First-principles data

3C-SiC (F-43m) was studied in DFT (PBE), where its energy relative to the P3m1 structure equals 0.38 meV/atom.